Calculated properties

dried non-crystalline SiO2 with strained, surface-exposed Si and free OH at an areal density of 1.4 nm⁻², surface Si atom (bonded to 4 O, and to N of the adsorbate; 1.5 Å below the adsorbate-free surface's top heavy atom) beside intact adsorbed HNMe2, θ = 0.69 nm⁻²
functional: r2SCAN on r2SCAN+rVV10 geometries
remark: one small patch, and a learned potential made the glass; the surface is metastable, as it has a lower form
ground-state partial charge on Si from Bader analysis: 3.21 e
QTAIM charge of Si in the presence of the core hole, including the hole's charge: 3.27 e